Calculated properties

TiNbRuAl2 (I4mm, no. 107) by LDA => density of states within about 0.2 eV of the Fermi level 0.739 states/eV per atom